formula & system & method & remark & ⁶⁹Ga principal hyperfine coupling constant (smallest in magnitude) [MHz] & ⁶⁹Ga principal hyperfine coupling constant (second largest in magnitude) [MHz] & ⁶⁹Ga A-tensor eigenvalue of largest magnitude [MHz] \\
\hline
wurtzite gallium mononitride & S-vacancy pair (S_N–V_N), charge +1, spin 1/2, about C1 symmetry, nucleus: Ga with 4 N at 1.94 to 1.95 Å, 5.46 Å from the atom with the most spin & hybrid DFT (HSE06) & the isotropic part lacks core polarization & 43.8 & 44.0 & 49.9 \\